HfTiO4 [P4/nmm], on the lattice of HfZrO4
functional: HLE17
mean electron effective mass: 2.10 m_e